First-principles data

| Formula | System | Method | Remark | Enthalpy of mixing from the two-dimensional end members SnPtS2Se2 and SnPtS2Te2 of the same structure type [meV atom⁻¹] |
|---|---|---|---|---|
| SnPtS2TeSe | two-dimensional (2D) nanosheet | rev-vdW-DF2 | doubtful: it includes the strain energy of another functional's geometry | 0.653 |